First-principles data

At the GGA-PBEsol level, Ti3Co5Al4 (space group Pmm2) shows a total magnetic moment per atom of 0.1 μB/atom. According to HSE06, Li3AgH4Se4 (space group P2) has an average distance from the Ag site to its 14 nearest neighbors of 3.147 Å. According to PBE0, BaSi7P10 (space group No. 1) (biaxially strained by -1.6% in the (001) plane) has a calculated smallest direct gap of 2.125 eV. According to r2SCAN+D3(BJ), CFN (space group No. 107) (external pressure of 2 GPa) has a calculated band gap of 6.3 eV.